Calculated properties

Sr3Te2S (space group I4/mmm), at 300 K by r²SCAN+rVV10 → cubic anharmonicity of the forces at classical thermal amplitudes as a percentage of the harmonic term 18, four-phonon percentage of the total scattering rate of heat-carrying phonons 20, coherences' conductivity κ$_{C}$ as a percentage of total lattice thermal conductivity 5
t-Na$_{3}$PS$_{4}$, electrons by r²SCAN with spin–orbit coupling → thermopower at 900 K for a doping level of 1e+18 cm⁻³ -579 μV K⁻¹, thermopower at 900 K for a doping level of 1e+19 cm⁻³ -382 μV K⁻¹, thermopower at 900 K for a doping level of 1e+20 cm⁻³ -194 μV K⁻¹, thermopower at 900 K for a doping level of 1e+21 cm⁻³ -66 μV K⁻¹
Be2SnSiAs4 (space group I-4) by HSE06 with spin–orbit coupling → undoped thermopower at 600 K with ∇T along a -99 μV K⁻¹, undoped thermopower at 900 K with ∇T along a -42 μV K⁻¹, intrinsic S$_{cc}$(600 K) 429 μV K⁻¹, intrinsic S$_{cc}$(900 K) 364 μV K⁻¹
cubic double perovskite Ba2ZnUO6 by r²SCAN → wavenumber ν̃ of the most intense IR line 552 cm^-1, I$_{IR}$ of the strongest band 4071 km/mol, total infrared intensity 8011 km/mol, maximum polar-mode LO frequency ω$_{LO}$ 665 cm^-1
Sr2GeS4 (space group Ama2) by r²SCAN+rVV10 and r²SCAN → wavenumber ν̃ of the most intense IR line 260 cm^-1, I$_{IR}$ of the strongest band 302 km/mol, total infrared intensity 2144 km/mol, maximum polar-mode LO frequency ω$_{LO}$ 410 cm^-1
Br$_{4}$Nb (space group C2/m) by r²SCAN+rVV10 (remark: without LO-TO splitting) → highest phonon wavenumber at q = 0 (without LO–TO splitting) 287 cm^-1
CaNb$_{2}$O$_{4}$ (space group Pbcm) by r²SCAN with spin–orbit coupling → intrinsic carrier concentration n$_{i}$ at T = 900 K 1.3e+16 cm^-3
GeRuS (space group Pmn2$_{1}$) by r²SCAN (remark: signs depend on the cell's orientation) → electronic contribution to the electro-optic coefficient r33 3.39 pm/V, electronic contribution to the electro-optic coefficient r51 1.01 pm/V, electronic contribution to the electro-optic coefficient r13 1.28 pm/V, electronic contribution to the electro-optic coefficient r23 -0.01 pm/V, electronic contribution to the electro-optic coefficient r42 -0.01 pm/V